DFT results

1. ZrGe–Ge (110) interface: DFT-r2SCAN interfacial energy 1.16 J/m2
2. P63/mmc Zn(0001) on P-3m1 CaI2(0001): r2SCAN+rVV10 (remark: this method failed a lab check: work of separation) work of separation per unit area 0.261 J/m2
3. Mo8Hf18B3 (No. 12): DFT-r2SCAN magnetic moment 0.0 μ_B/atom
4. ZnF2 (110) with an YSi (010) overlayer, lattice match 3: r2SCAN+rVV10 (remark: this method failed a lab check: work of separation) work of separation per unit area 1.57 J/m2
5. LaRu2 (110)/SrBi2O4 (100) stack: r2SCAN+rVV10 with HSE06 band edges (remark: this method failed a lab check: a barrier's change between two metals on one substrate) n-type Schottky barrier 0.386 eV, p-type Schottky barrier 3.15 eV
6. RbH (100) with a ScPt3 (100) overlayer: r2SCAN+rVV10 shortest distance across the interface 1.75 Å, potential step due to the interface dipole 3.59 eV
7. CaF2 (111) with an YH2 (111) overlayer, lattice match 2: r2SCAN+rVV10 (remark: this method failed a lab check: work of separation) work of separation per unit area 0.533 J/m2
8. Sc3MgO (P63/mmc): DFT-r2SCAN volume 18 Å³/atom
9. Ta6LiC6F2 (No. 51): DFT-r2SCAN magnetic moment 0.0 μ_B/atom
10. Sc3MgN (Pm-3m), (110) surface: DFT-r2SCAN specific surface energy 1.8 J/m2
11. hexagonal GaN (11-20)/orthorhombic BiVO4 (010) stack: r2SCAN+rVV10 with HSE06 band edges valence-band offset (GaN minus BiVO4) 1.04 eV, conduction-band offset (GaN minus BiVO4) 0.694 eV
12. I41/amd WB(001) on Fm-3m NbN(100): r2SCAN+rVV10 work of separation per unit area 3.98 J/m2, shortest distance across the interface 2.44 Å, contact potential difference Φ(WB) − Φ(NbN) 1.37 eV